At the DFT (PBEsol) level, a neutral Mo vacancy (V_{Mo}) (site 2 of 2) in MoTaN2 (P3m1) (supercell of 32 atoms) shows an electronic DOS in a window of about ±0.4 eV centered on the Fermi energy of 0.344 states/eV per atom.

At the DFT (PBEsol) level, FeMn3 (Pm-3m) shows an electronic DOS in a window of about ±0.4 eV centered on the Fermi energy of 1.467 states/eV per atom, a shear modulus (VRH average) of 163.0 GPa, a Young's modulus (Voigt–Reuss–Hill average) of 417.2 GPa, a Voigt-Reuss-Hill Poisson ratio ν_VRH of 0.280, an aggregate compressional wave velocity VP of 7.708 km/s and a polycrystalline shear wave velocity of 4.264 km/s.

At the DFT (PBE) level, a neutral Ge interstitial in GeSiCSn (R3m) (28-atom cell) shows an electronic DOS in a window of about ±0.4 eV centered on the Fermi energy of 0.119 states/eV per atom.

According to r2SCAN meta-GGA, a S atom occupying an As lattice site (S_{As}) in Zn3Rb2GeAs4 (C222) (S doping level: 25%) has an electronic DOS in a window of about ±0.4 eV centered on the Fermi energy of 0.147 states/eV per atom.